Simulation summary

germanium(II) selenide [P3m1] | rev-vdW-DF2 | density of states within about 0.4 eV of the Fermi energy 0.103 states/eV per atom